DFT-PBEsol run on amorphous SiO2 slab bearing 4.1 OH per square nanometer of surface, band of the rock of CH3 bonded to N (mixed with the rock of CH3 bonded to C; rock of CH2 bonded to C and N; the higher in wavenumber of 2 such; one mode per cell) at the reacting site after the step (O)2Hf(NEtMe)2* + H2O → (O)2Hf(NEtMe)(OH)* + HNEtMe (earlier: Hf(NEtMe)4 binds at O-H and loses NEtMe as HNEtMe, then the grafted group loses NEtMe as HNEtMe to another O-H), 1.5 nm² cell (remark: not checked against measurements; one small patch, and a learned potential made the glass; the product may have lower forms) finished: per-cell infrared absorption intensity for light polarized normal to the surface = 0.1 km/mol